Calculated properties

According to spin-polarized r²SCAN+rVV10 on geometries relaxed without spin, a shorted capacitor of polar (Pca21) ZrO2 (111) between Cr(111) electrodes (6 cation planes thick, bcc Cr strained to fit the film, abrupt single-domain model, polarization counted from cubic fluorite) (remark: the same calculation in r2SCAN+rVV10 missed its lab check; the electrode is strained by up to 6.5%; an electrode reconstructed; sensitive to spin; includes any change in the interface's bonding) has an electron barrier change ΔΦn upon polarization switching (away from the electrode minus toward it) of -0.51 eV. At the rev-vdW-DF2 level, the surface step SiH4* + I* → SiH3* + HI* on an Mo(321) slab carrying 6.3 preadsorbed I atoms per nm² (A = 1.11 nm²) (remark: not checked against measurements; an adsorbed state may be short-lived; it may split as it lands) shows a ΔE_rxn (species adsorbed separately) of 0.67 eV. According to PW6B95-D3(BJ)//ωB97X-D3(BJ) (ωB97X-V for some structures), the gas-phase ligand exchange Ru(acac)2(CO)2 + SiH2I2 → Ru(acac)I(CO)2 + SiH2IOC(CH3)(CHC(CH3)(O)) (acac: acetylacetonate) (remark: not checked against measurements) has an enthalpy of the singlet transition state relative to the separated reactants at 298 K of 49.1 kJ/mol. At the r²SCAN on HSE06 geometries level, an iron–magnesium defect pair (Fe_Ga–Mg_Ga) in monoclinic gallium oxide (charge 0, spin 2, on the Ga site with 6 O at a mean 2.00 Å and the Ga site with 6 O at a mean 2.00 Å, about C1 symmetry, nucleus: Mg with 6 O at 1.99 to 2.16 Å, part of the defect, 3.05 Å from the atom with the most spin) shows a ²⁵Mg NQCC of 7.40 MHz and a Voronoi spin population of the atom of 0.004 electrons. At the level of a mean-field microkinetic model on r²SCAN+rVV10//rev-vdW-DF2 (worse than guessing on published processes), thermal ALD of CuAl on Al/Cu-terminated η2-CuAl(001) (axes b < c < a) from [Cu(iPr-amd)]2, then AlH(CH3)2 (doses: 10 Pa for 2 s then 100 Pa for 10 s, with 5 s purges, iPr-amd: N,N'-diisopropylacetamidinate) (remark: this model missed its lab check; growth from the precursor alone may be false; the precursor already loosens a ligand as it lands; the model has no sink for the precursor's carbon, so any that stays limits growth; no growth of CuAl; that may be false, as this functional puts deposition too far uphill; the co-reactant alone keeps depositing its own metal) shows a net number of Al atoms deposited per unit area per cycle at 100 °C of 0.17 atoms/nm² and a net number of Cu atoms deposited per unit area per cycle at 100 °C of 0.11 atoms/nm². At the LDA level, Tm-substituted polar orthorhombic HfO2 with Tm on 6.25% of cation sites and 1.56% of the O sites vacant to compensate it (zero stress, one Hf30Tm2O63 SQS supercell, coherent switching, oxygen moving across the cation planes, Pbcm pathway) (remark: the same calculation in r2SCAN+rVV10 missed its lab check; real films switch at far lower fields) shows a forward intrinsic coercive field (maximum-slope estimate from the switching path) of 19.8 MV/cm and a homogeneous-switching coercive field from the path's steepest slope, backward of 18.7 MV/cm. According to G0W0@r²SCAN + r²SCAN relaxation energies, silver at an interstitial site in rutile magnesium fluoride (remark: a lower state may be missing; less sure for a partly filled d or f shell; an unsure finite-size correction; the host's gap may be too narrow; the guest may have taken a host atom's site; not converged with the cell's size; not checked against measurements) has a (2+/1+) double donor level above the valence band of 3.74 eV. At the RPBE//rev-vdW-DF2 level, bond scission in Al(CH3)3* to give Al(CH3)2* and CH3* on Al-terminated RuAl(100) with a pre-existing F adlayer of 13.0 atoms per nm² (A = 1.07 nm²) (remark: the surface itself rearranges; the layer rearranges into a higher form than its reference, and a lower one may exist; an earlier saddle may be higher; the reactant is unbound in this method, so this means little) shows an activation energy (Ea) relative to the adsorbed reactant state of 0.20 eV. According to HISS, arsenic on the aluminum site in α-alumina (R-3c) (μ_tot(q = -3) = 1 μB, μ_tot(q = -4) = 0 μB, q = -4 in a metastable atomic configuration) (remark: one charge is never the lowest (negative U); an unsure charge correction; such values missed their lab check) has a vertical absorption energy for exciting an electron from the defect at charge -4 to the conduction band of 3.27 eV and a vertical emission energy for radiative hole capture at charge state -4 of 6.17 eV. At the binary-encounter-Bethe (BEB) theory on G0W0 levels//ωB97X-D3(BJ) level, gaseous MgCp(SMe) (name: (cyclopentadienyl)(methanethiolato)magnesium) (remark: not checked against measurements) shows a total electron impact ionisation cross-section at 10 eV of 0.825 Å², a total electron impact ionisation cross-section at 12 eV of 2.45 Å², a total electron impact ionisation cross-section at 15 eV of 5.22 Å², a total electron impact ionisation cross-section at 20 eV of 10.2 Å², a total electron impact ionisation cross-section at 30 eV of 16.9 Å² and a total electron impact ionisation cross-section at 50 eV of 21.6 Å². At the ωB97M-V/SMD//B3LYP-D4 with no outer waters level, aqueous [Ge(C2O4)(H2O)] (distorted trigonal pyramidal, singlet, ligand bound by 2 carboxyl O; ligand, in any protonation state: oxalate) shows an intrinsic atomic orbital partial charge on germanium of 1.02 e, a Knizia IAO charge on the oxalate ligand of -1.27 e, an OH2 ligand group charge from intrinsic atomic orbital analysis of 0.25 e and a max q_IAO(H) of 0.453 e. At the DD-PBE0 on r²SCAN geometries level, an extra Co atom in amorphous La2Hf2O7 (Fermi level at mid-gap) (remark: not checked against measurements; a learned potential made the glass) shows a stable charge state q of 2 e.